Calculations on the reaction SiH4(g) → SiH3* + H* (dissociative adsorption) at the two atoms of one dimer (bare Si and bare Si) on otherwise H-covered Si(001)-2×1 (2.36 nm² cell) with transition-state theory on HSE06-D3(BJ)//r2SCAN+rVV10 (remark: r2SCAN+rVV10 missed its lab check on barriers) yield a log10 of the rate constant of crossing the barrier in s⁻¹ (from the adsorbed state, 800 °C) of 11.0 and a log10 of the rate constant of crossing the barrier in s⁻¹ (from the adsorbed state, 1000 °C) of 11.1.